Simulation summary

- C15 CaAl2: PW91 density of states within about 0.2 eV of the Fermi level 0.454 states/eV per atom
- Sr2HfGeO6 in Fm-3m: revTPSS (remark: doubtful) hole mass (harmonic mean over directions) 1.121 m_e
- SrV2 in P4_332: GGA-PBE (remark: not the ground state) magnetic moment 0.39 μB/atom
- LiCaMg2 in P4/mmm: GGA-PBE volume 25.8 Å³/atom
- bcc ruthenium metal: GFN1-xTB (tight binding) energy relative to the fcc structure 537.1 meV/atom
- NaSbBr4, two-dimensional structure: GGA-PBEsol electron affinity 4.72 eV
- Lu2GaBiO6 in P-6m2: PBE0@PBE computed smallest direct gap 4.452 eV
- FeNiGe in P63/mmc, +1.6% biaxial strain in the (11-20) plane: GGA-PBE density of states within about 0.2 eV of the Fermi level 0.812 states/eV per atom, spin polarisation near the Fermi level -47.46 %, largest spin moment on one atom 2.351 μB, energy relative to the unstrained cell -0.693 meV/atom, mean in-plane stress, positive in tension 1.456 GPa